DFT results

1. LaBi3Te6 (space group P21/m), Mg on La's site, in the growth that favours it most: r2SCAN+rVV10 with HSE06 band edges defect formation energy of the +1 charge state for EF at the valence band edge 0.95 eV, defect formation energy of the -1 charge state for EF at the valence band edge 1.31 eV
2. ordered MgSe0.8S0.2 (space group #71), Al at the Mg position, site 2a: 0 0 0: r2SCAN with HSE06 band edges (remark: further charges may be stable) number of singly occupied orbitals in the +1 charge state 0.00, number of singly occupied orbitals in the 0 charge state 1